First-principles data

C4H20N4O6P2Zn (P21/c) by r2SCAN+rVV10 => B/G 3.26, longitudinal sound velocity vL 4.67 km s⁻¹, shear sound velocity 2.18 km s⁻¹, average sound velocity 2.45 km s⁻¹, θD 365 K, minimum lattice thermal conductivity 1.3 W m⁻¹ K⁻¹
Ba3 Cr1 Hf2 O9 (C2/m) by r2SCAN+U => dE_g/dP 1.2 meV/GPa, theoretical hydrostatic deformation potential of the gap (dE_g/dlnV) -0.20 eV, theoretical dE_g^dir/d ln V -0.20 eV, d ln M/d ln V 0.64, bulk modulus 170 GPa
Ag1 Ba6 N2 (C2/m) by r2SCAN+rVV10 => elastic stiffness C46 -1.0 GPa
Co2 Fe7 Hf3 (R-3m) by r2SCAN => site-projected magnetic moment of Co 1.74 μB